{"formula": "m-zirconia", "case": "magnesium on the zirconium site (Mg(Zr)), defect charge -2, C1 point symmetry", "xc": "HSE06 at r2SCAN's lattice", "mean distance from Mg to 2 O neighbours (for the defect's Mg) [Å]": 2.064}